Within SevenNet-l3i5+D3(BJ) (machine-learned potential), monoclinic CsLiTeBr$_2$Cl$_4$ (C2, no. 5) is found to have a transverse sound velocity v$_t$ of the polycrystalline aggregate of 1.115 km/s and a Debye temperature derived from elastic moduli of 115.5 K. Mg5S3TeSe (Imm2) was studied in PET-OMat-S (machine-learned potential), where its transverse sound velocity v$_t$ of the polycrystalline aggregate equals 3.437 km/s and its Debye temperature derived from elastic moduli equals 415.8 K. Within r2SCAN, monoclinic LaYFe$_2$CSi$_2$ (Cm, no. 8) is found to have a transverse sound velocity v$_t$ of the polycrystalline aggregate of 3.364 km/s and a Debye temperature derived from elastic moduli of 435.9 K. Within SevenNet-0 (machine-learned potential), trigonal Ti$_4$CuNiAl$_6$ (P$\bar{3}$m1, no. 164) is found to have a transverse sound velocity v$_t$ of the polycrystalline aggregate of 3.516 km/s and a Debye temperature derived from elastic moduli of 474.0 K.